| Crystal | Case | Method | Remark | Initial-state Zn 1s binding-energy shift (relative to its element's mean in the defect-free film) [eV] | Initial-state Zn 1s binding-energy shift (relative to the same atom without the defect) [eV] |
|---|---|---|---|---|---|
| amorphous multicomponent oxide with In, Ga and Zn cations in a mole ratio of 1:1:2 | Zn atom (bonded to 4 O; 2.41 Å from the defect) at an O vacancy (charge +2; the missing O was bonded to 2 In and 2 Zn; nearest metals In at 2.0 Å, Zn at 2.4 Å, In at 2.5 Å, Zn at 3.2 Å and Zn at 3.3 Å) | r2SCAN | not checked against measurements; a learned potential made the glass; includes a lasting rearrangement of the glass; without the cell's charged background, about 0.2 eV higher per unit of positive charge; with the core hole its sign may differ | 0.55 | 0.54 |
| amorphous In-Zn oxide (In:Zn = 1:5) | Zn atom (bonded to 4 O; 3.99 Å from the defect) at an O vacancy holding one H (charge +1; as H on metal; the missing O was bonded to 4 Zn; nearest metals Zn at 1.9 Å, Zn at 2.0 Å, Zn at 2.0 Å, Zn at 2.8 Å and Zn at 3.1 Å) | r2SCAN | not checked against measurements; a learned potential made the glass; without the cell's charged background, about 0.2 eV higher per unit of positive charge; with the core hole its sign may differ | 0.30 | 0.02 |
| amorphous InGaZnO4 (cooled at 270 K/ps) | Zn atom (bonded to 4 O; 3.62 Å from the defect) at an O vacancy holding one H (charge +1; as H on metal; the missing O was bonded to 1 In, 1 Ga and 2 Zn; nearest metals Ga at 1.9 Å, In at 2.2 Å, Zn at 2.3 Å, Zn at 2.5 Å and Zn at 3.6 Å) | r2SCAN | not checked against measurements; a learned potential made the glass; includes a lasting rearrangement of the glass; without the cell's charged background, about 0.2 eV higher per unit of positive charge; with the core hole its sign may differ | -0.37 | -0.04 |
| amorphous In-Ga-Zn oxide (In:Ga:Zn = 4:1:1) | Zn atom (bonded to 4 O; 3.64 Å from the defect) at an O vacancy holding one H (charge +1; as H on metal; the missing O was bonded to 2 In and 2 Ga; nearest metals Ga at 1.8 Å, Ga at 2.0 Å, In at 2.3 Å, In at 2.4 Å and Ga at 3.4 Å) | r2SCAN | not checked against measurements; a learned potential made the glass; without the cell's charged background, about 0.2 eV higher per unit of positive charge; with the core hole its sign may differ | 0.52 | 0.12 |
| amorphous multicomponent oxide with In, Ga and Zn cations in a mole ratio of 1:3:6 | Zn atom (bonded to 4 O; 3.31 Å from the defect) at interstitial H (charge -1; as a hydroxyl; nearest metals Zn at 2.5 Å, Ga at 2.5 Å, In at 2.6 Å, Zn at 2.6 Å and Zn at 2.9 Å) | r2SCAN | not checked against measurements; a learned potential made the glass; metals trap two of the electrons, and in HSE06 such forms are almost never as stable as charge +1; includes a lasting rearrangement of the glass; without the cell's charged background, about 0.2 eV higher per unit of positive charge; with the core hole its sign may differ | -0.12 | 0.15 |
| amorphous In-Ga-Zn oxide (In:Ga:Zn = 5:1:6) | Zn atom (bonded to 5 O; 3.86 Å from the defect) at an O vacancy (charge +2; the missing O was bonded to 2 In and 2 Zn; nearest metals In at 2.2 Å, Zn at 2.2 Å, Zn at 2.2 Å, In at 2.3 Å and Zn at 3.6 Å) | r2SCAN | not checked against measurements; a learned potential made the glass; includes a lasting rearrangement of the glass; without the cell's charged background, about 0.2 eV higher per unit of positive charge; with the core hole its sign may differ | 0.17 | 0.18 |
| amorphous multicomponent oxide with In, Ga and Zn cations in a mole ratio of 1:3:2 | Zn atom (bonded to 4 O; 3.82 Å from the defect) at an O vacancy (charge +2; the missing O was bonded to 1 In, 1 Ga and 1 Zn; nearest metals Zn at 2.4 Å, In at 2.9 Å, Ga at 3.2 Å, Ga at 3.3 Å and Ga at 3.4 Å) | r2SCAN | not checked against measurements; a learned potential made the glass; without the cell's charged background, about 0.2 eV higher per unit of positive charge; with the core hole its sign may differ | -0.41 | 0.06 |
| non-crystalline Ga-Zn oxide of metal composition Ga:Zn = 1:5 | Zn atom (bonded to 4 O; 3.85 Å from the defect) at an O vacancy holding one H (charge +1; as H on metal; the missing O was bonded to 4 Zn; nearest metals Zn at 1.7 Å, Zn at 2.1 Å, Zn at 2.7 Å, Zn at 2.7 Å and Ga at 3.2 Å) | r2SCAN | not checked against measurements; a learned potential made the glass; without the cell's charged background, about 0.2 eV higher per unit of positive charge; with the core hole its sign may differ | -0.17 | 0.07 |
| amorphous multicomponent oxide with In, Ga and Zn cations in a mole ratio of 2:1:2 | Zn atom (bonded to 4 O; 3.48 Å from the defect) at an O vacancy (charge +2; the missing O was bonded to 1 In, 1 Ga and 1 Zn; nearest metals Zn at 2.3 Å, Ga at 2.7 Å, In at 3.0 Å, In at 3.1 Å and Ga at 3.4 Å) | r2SCAN | not checked against measurements; a learned potential made the glass; without the cell's charged background, about 0.2 eV higher per unit of positive charge; with the core hole its sign may differ | 0.08 | 0.05 |
| non-crystalline In-Zn oxide of metal composition In:Zn = 2:1 | Zn atom (bonded to 4 O; 3.77 Å from the defect) at interstitial H (charge -1; as H on metal; nearest metals Zn at 1.6 Å, Zn at 1.7 Å, In at 3.0 Å, Zn at 3.3 Å and In at 3.4 Å) | r2SCAN | not checked against measurements; a learned potential made the glass; usually not the lowest form at this charge; without the cell's charged background, about 0.2 eV higher per unit of positive charge; with the core hole its sign may differ | -0.07 | -0.02 |
| amorphous multicomponent oxide with In, Ga and Zn cations in a mole ratio of 4:2:3 | Zn atom (bonded to 4 O; 3.96 Å from the defect) at an O vacancy holding one H (charge -1; as H on metal; the missing O was bonded to 1 In, 1 Ga and 1 Zn; nearest metals Zn at 1.8 Å, In at 1.8 Å, In at 2.8 Å, In at 2.9 Å and Ga at 3.1 Å) | r2SCAN | not checked against measurements; a learned potential made the glass; metals trap two of the electrons, and in HSE06 such forms are almost never as stable as charge +1; without the cell's charged background, about 0.2 eV higher per unit of positive charge; with the core hole its sign may differ | -0.07 | -0.03 |
| non-crystalline In-Zn oxide of metal composition In:Zn = 1:3 | Zn atom (bonded to 4 O; 3.31 Å from the defect) at an O vacancy (charge 0; the missing O was bonded to 2 In and 2 Zn; nearest metals In at 1.4 Å, Zn at 2.1 Å, In at 2.7 Å, Zn at 3.2 Å and Zn at 3.3 Å) | r2SCAN | not checked against measurements; a learned potential made the glass; includes a lasting rearrangement of the glass; with the core hole its sign may differ | 0.16 | 0.01 |